First-principles data

interstitial molecular O2 in amorphous InGaZnO4 quenched at 3 K/ps, site beside a cavity, triplet O2 when q = 0, no metal–O bond at either end by r2SCAN (remark: a learned potential made the glass; not checked against measurements, and a related check on crystals missed; one site in one model) → effective U parameter (correlation energy) 0.43 eV